Simulation summary

Within GFN1-xTB (tight binding), hexagonal-diamond Ge (under biaxial strain of -3% in the (0001) plane) is found to have a lowest optical phonon at the zone centre (negative if imaginary) of 44.54 cm⁻¹. Within WC, Mn6AlBSb (space group P-6) (no spin) (remark: doubtful: it includes the strain energy of another functional's geometry) is found to have an energy relative to the ferromagnetic start of 209.6 meV per Mn atom.